| Formula | Symmetry | Method | Remark | Result |
|---|---|---|---|---|
| Ga23TaB8N32 | P1, no. 1 | HSE | - | largest atomic moment 0.59 μB; magnetisation 0.03 T |
| Y2Bi2Ni2ThO4 | I4/mmm, no. 139 | r²SCAN+rVV10 | the magnetic order is undecided | largest atomic moment 0.62 μB; magnetisation 0.09 T; size of the spin polarisation at Fermi level 41 %; lead of parallel spins over the best other order 0.0 meV per magnetic atom |